Calculated properties

Q: What does SCAN+rVV10 give for Nb2WB6 (R-3m)?
A: The density of states within about 0.2 eV of the Fermi energy is 0.379 states/eV per atom.

Q: What does WC give for the Ta-W-Nb compound Ta₂WNb₂ (I4mm)?
A: The density of states within about 0.2 eV of the Fermi energy is 1.147 states/eV per atom.

Q: What does DFT-LDA give for tantalum selenide (Ta₂Se₃) (P2₁/m) (-3% biaxial strain in the (010) plane)?
A: The density of states within about 0.2 eV of the Fermi energy is 0.395 states/eV per atom, the E_strained − E_unstrained is 24.99 meV/atom and the mean in-plane normal stress in the tension-positive convention is -7.111 GPa.

Q: What does r2SCAN+SOC give for Cu3Ag (Cmmm)?
A: The density of states within about 0.2 eV of the Fermi energy is 0.283 states/eV per atom and the average Fermi velocity is 10.24 10⁵ m/s.

Q: What does DFT-LDA give for the Cr-Mn-Ni compound CrMn₂Ni (Fm3̄m) (remark: doubtful)?
A: The density of states within about 0.2 eV of the Fermi energy is 1.348 states/eV per atom, the average Fermi velocity is 1.844 10⁵ m/s, the spin polarisation near the Fermi level is -47.01 %, the shear modulus (VRH average) is 62.16 GPa, the VRH Young's modulus is 168.3 GPa and the single-crystal elastic constant C11 is 221.1 GPa.

Q: What does r2SCAN meta-GGA give for MoSi2-type Zr₂Pd?
A: The density of states within about 0.2 eV of the Fermi energy is 0.644 states/eV per atom, the average Fermi velocity is 4.474 10⁵ m/s, the direction-averaged ωp is 4.565 eV, the intraband plasma energy for polarisation parallel to the basal plane is 4.690 eV, the c-axis Drude plasma frequency is 4.305 eV and the (ρλ)_avg over directions is 12.87 10⁻¹⁶ Ω m².

Task: estimate the DFT (PBEsol) result for Zr₃TaC₂N₂ (R3̄m) (+1.5% biaxial strain in the (0001) plane).
Answer: density of states within about 0.2 eV of the Fermi energy 0.305 states/eV per atom, E_strained − E_unstrained 8.379 meV/atom and mean in-plane normal stress in the tension-positive convention 7.542 GPa

Q: What does HSE06 hybrid DFT give for ZrIn2Ga (I4/mmm)?
A: The density of states within about 0.2 eV of the Fermi energy is 0.258 states/eV per atom, the average Fermi velocity is 8.435 10⁵ m/s, the shear modulus (VRH average) is 64.86 GPa, the VRH Young's modulus is 157.9 GPa, the single-crystal elastic constant C11 is 161.9 GPa and the single-crystal elastic constant C12 is 85.66 GPa.

Task: estimate the BLYP result for Ga₃SbNAs₃ (Pmm2).
Answer: density of states within about 0.2 eV of the Fermi energy 0.401 states/eV per atom

Q: What does HSE06 hybrid DFT give for La₄P₃Se (I4/mmm)?
A: The density of states within about 0.2 eV of the Fermi energy is 0.217 states/eV per atom.

Task: estimate the TM result for Nb2Mo3N5 (P-6m2) (on the lattice of W2Mo3N5).
Answer: density of states within about 0.2 eV of the Fermi energy 0.368 states/eV per atom

Task: estimate the AM05 result for Mn2InSn (P4/mmm) (remark: not the ground state).
Answer: density of states within about 0.2 eV of the Fermi energy 0.716 states/eV per atom, average Fermi velocity 3.333 10⁵ m/s, spin polarisation near the Fermi level -16.93 % and highest spin moment of any atom 2.925 μB

Task: estimate the DFT-LDA result for V2Mo (P-3m1).
Answer: density of states within about 0.2 eV of the Fermi energy 1.121 states/eV per atom and average Fermi velocity 3.533 10⁵ m/s

Task: estimate the r2SCAN meta-GGA result for TiNi2Si2 (P4/mbm).
Answer: density of states within about 0.2 eV of the Fermi energy 0.524 states/eV per atom, highest spin moment of any atom 0.000 μB and spin polarisation near the Fermi level 0.28 %

Q: What does optPBE-vdW give for Ti2C (P-31m) (on the lattice of W2C)?
A: The density of states within about 0.2 eV of the Fermi energy is 1.125 states/eV per atom.

Q: What does SOGGA give for AlB2-type zirconium diboride (+4.5% shear strain between [11-20] and [1-100])?
A: The density of states within about 0.2 eV of the Fermi energy is 0.101 states/eV per atom, the E_strained − E_unstrained is 17.44 meV/atom and the stress in shear is 12.25 GPa.